DFT results

amorphous In-Zn oxide (In:Zn = 1:5), Zn atom (bonded to 4 O; 3.52 Å from the defect) at interstitial H (charge -1; as a hydroxyl; nearest metals Zn at 2.0 Å, Zn at 2.3 Å, Zn at 2.5 Å, Zn at 2.5 Å and Zn at 2.8 Å)
functional: LAK on r²SCAN geometries
remark: such values missed their lab check; a learned potential made the glass; it may ionize in a larger cell; metals trap two of the electrons, and in HSE06 such forms are almost never as stable as charge +1; the sign means little, as η is near 1
⁶⁷Zn quadrupolar coupling constant C_Q: 19.0 MHz

a-GaZnO (Ga:Zn = 1:2), Zn atom (bonded to 4 O; 3.45 Å from the defect) at an O vacancy holding two H (charge +2; as one H on metal and a hydroxyl; the missing O was bonded to 4 Zn; nearest metals Zn at 1.8 Å, Zn at 1.9 Å, Zn at 2.1 Å, Zn at 2.4 Å and Zn at 3.4 Å)
functional: r2SCAN
remark: such values missed their lab check; a learned potential made the glass
⁶⁷Zn quadrupolar coupling constant C_Q: 32.2 MHz
η (EFG): 0.43

non-crystalline In–Ga–Zn oxide with [In]:[Ga]:[Zn] = 1:3:6, Zn atom (bonded to 4 O; 3.53 Å from the defect) at an O vacancy (charge 0; the missing O was bonded to 1 Ga and 3 Zn; nearest metals Ga at 1.6 Å, Zn at 1.7 Å, Zn at 1.8 Å, Zn at 2.7 Å and Zn at 3.0 Å)
functional: LAK on r²SCAN geometries
remark: such values missed their lab check; a learned potential made the glass
⁶⁷Zn quadrupolar coupling constant C_Q: 15.6 MHz

a-GaZnO (Ga:Zn = 1:5), Zn atom (bonded to 4 O at 1.92 to 2.08 Å) (the lower in coupling of 2 such), pristine, quenched model 4
functional: r2SCAN
remark: such values missed their lab check; a learned potential made the glass
⁶⁷Zn quadrupolar coupling constant C_Q: -22.2 MHz
η (EFG): 0.66

a-InZnO (In:Zn = 1:2), Zn atom (bonded to 4 O; 3.90 Å from the defect) at an O vacancy with two H 4.3 Å away (charge 0; as two H on metals; the missing O was bonded to 4 In; the metals nearest to the vacant site are In at 2.2 Å, In at 2.7 Å, In at 2.7 Å, In at 2.9 Å and Zn at 3.0 Å)
functional: HSE06 on r²SCAN geometries
remark: such values missed their lab check; a learned potential made the glass; includes a lasting rearrangement of the glass
⁶⁷Zn quadrupolar coupling constant C_Q: 12.3 MHz